{"compound": "cadmium zinc telluride (Cd5ZnTe6)", "space_group": "I222, #23", "system": "Sb_Te (next to 3 Cd and 1 Zn), 1 in 12", "method": "PBEsol", "a-axis lattice constant [Å]": 4.557, "lattice constant b [Å]": 7.717, "c [Å]": 20.03, "⟨dNN⟩ (dopant site, 4-fold coordination) [Å]": 2.724, "relative change in mean atomic volume [%]": -0.314}